Calculated properties

| formula | case | theory | remark | participation of the named motion in the band [%] |
|---|---|---|---|---|
| α-cristobalite SiO₂(101) surface with 4.9 single silanol groups per nm² | band of the bend of OH bonded to Si (mixed with the motion of the slab's own bonds; the lower in wavenumber of 2 such; one mode per cell) at the reacting site after the step Mo(CO)6 → Mo(CO)5* + CO, computational cell 1.6 nm² in area | r²SCAN+rVV10 | the product may have lower forms; less sure, as it couples to atoms that were held | 66 |